Calculated properties

the reaction Ru(PhEt)(chd)* → Ru(PhEt)* + chd* on Ru(0001) precovered with 10.1 H per nm² (1.59 nm² cell, PhEt: ethylbenzene, chd: 1,3-cyclohexadiene) was studied in r2SCAN+rVV10//rev-vdW-DF2 (remark: the same calculation in rev-vdW-DF2 missed its lab check on clean surfaces' barriers; the search may have missed a lower arrangement of the layer; the clean surface's value is doubtful; only an estimate, as no saddle converged; it binds differently on the clean surface), where its change in transition-state energy from the clean surface, with both energies relative to the gas equals 2.53 eV.

Within RPBE, Si in the Σ5 (001) twist grain boundary of BCC Mo (A = 0.99 nm² per solute) (remark: only its sign in r2SCAN was checked against measurements) is found to have a Rice-Wang change in cleavage work per impurity atom (negative when embrittling), impurity at its minimum-energy site on either cleaved surface of -0.83 eV.

Within ωB97X-D3(BJ), gaseous Ti(N(CH3)2)2CpCl is found to have a total dipole moment of 3.66 D.

Within RPBE ΔSCF on r2SCAN+rVV10 geometries, a surface Ti atom (bonded to 5 N, and to F of the adsorbate; 0.1 Å above the adsorbate-free surface's top heavy atom) beside reacted HF (split into F (on Ti) and H (on Ti)) on bare TiN(100) (coverage 0.86 per nm²) (remark: its lab check passed, but had no case like this; other products may be lower) is found to have a titanium 2p3/2 core-electron binding energy shift (ΔCEBE) from the same level in the substrate of 0.83 eV.

Within PBE0-D3(BJ)/SMD//B3LYP-D4 with no outer waters, the aqueous equilibrium [La(H2O)9]³⁺ + HO2⁻ ⇌ [La(HO2)(H2O)7]²⁺ + 2 H2O (ligand, in any protonation state: peroxide) (remark: the same calculation in ωB97M-V/SMD missed its lab check; the method's mean absolute error on like measurements is 8.8 log units) is found to have a log10 of the complex formation constant at 25 °C of 11.3.

the Si–As pair (neutral atoms, isolated) (lowest-energy state found, separate α and β spatial orbitals) was studied in scalar-relativistic r2SCAN, where its N↑ − N↓ at 0.2 Å separation equals 3, its N↑ − N↓ at 0.25 Å separation equals 3, its N↑ − N↓ at 0.3 Å separation equals 3, its N↑ − N↓ at 0.35 Å separation equals 3, its N↑ − N↓ at 0.4 Å separation equals 1 and its N↑ − N↓ at 0.45 Å separation equals 1.

A vacant O site neighboring Mg substituting for Al in α-alumina (ground-state configuration in each charge state) was studied in HSE06 hybrid DFT (remark: the supercell may bias an open shell's anisotropy; not checked against measurements), where its defect level E(+1/0) − Ev, hydrostatic strain with ΔV/V₀ = -1.5% equals 3.851 eV, its defect level E(+1/0) − Ev, hydrostatic strain with ΔV/V₀ = +1.5% equals 3.954 eV, its (+1/0) charge transition level above the VBM at -2% biaxial strain in the (001) plane equals 3.737 eV, its (+1/0) charge transition level above the VBM at +2% biaxial strain in the (001) plane equals 3.869 eV, its defect level E(+1/0) − Ev in the most stable orientation, uniaxially stressed along [100] to -1% strain equals 3.888 eV and its defect level E(+1/0) − Ev in the most stable orientation, uniaxially stressed along [100] to +1% strain equals 3.902 eV.

2H-stacked MoSe₂ (P63/mmc) in which vanadium substitutes for 3.12% of the molybdenum atoms (impurity density 5.0×10²⁰ cm⁻³) (bulk layered material, ordered neutral dopants, lattice constants fixed at pristine r2SCAN+rVV10 values, SOC neglected) was studied in TASK on r2SCAN+rVV10 geometries (remark: the same calculation in HSE06 missed its lab check), where its optical effective mass m*_opt (undoped host, rigid bands, same hole concentration) equals 0.947 mₑ and its bare plasma energy for the same number of holes in the rigid bands of the undoped host equals 0.857 eV.

Within PBEsol on r2SCAN geometries, rhodium in place of an ruthenium atom in amorphous Ru₅₀Ti₅₀ (averaged over sites) (remark: the same calculation in r2SCAN missed its lab check; a learned potential made the glass; sites were chosen for an easy hop of the host's atom) is found to have a relative activation energy for vacancy hopping vs Ru (barrier difference less binding) of -0.23 eV.

Within harmonic transition-state theory on r2SCAN+rVV10//rev-vdW-DF2, the reaction IrH(PF3)2* → IrH(PF3)* + PF3* on Si-terminated IrSi(011) (axes b < a < c) (remark: the same calculation in rev-vdW-DF2 missed its lab check on barriers) is found to have a decadic logarithm of the forward rate coefficient in s⁻¹ at 200 °C of -4.7, a decadic logarithm of the forward rate coefficient in s⁻¹ at 300 °C of -1.5, a decadic logarithm of the forward rate coefficient in s⁻¹ at 400 °C of 0.8 and a log10 of the backward rate constant in site⁻¹ s⁻¹ at 300 °C and unit coverages of 0.4.

the reaction Co(CO)(NO)(PF₃)(g) → Co(CO)(PF₃)(g) + NO(g) was studied in ωB97M-V//ωB97X-D3(BJ) (remark: not checked against measurements; the double hybrid and the other functionals disagree; spin-contaminated), where its D_0 equals 1.69 eV.

The band of the rock of SiH3 bonded to Si (2 modes per cell) at the reacting site after the step Si2H6(g) → Si2H5* + H* (at neighbouring atoms of two dimers in one row (bare Ge and bare Ge)) on clean Ge(001)-2×1 (2.6 nm² cell) was studied in rev-vdW-DF2 (remark: not checked against measurements; the product may have lower forms), where its infrared intensity per cell for polarization perpendicular to the surface equals 5.3 km/mol.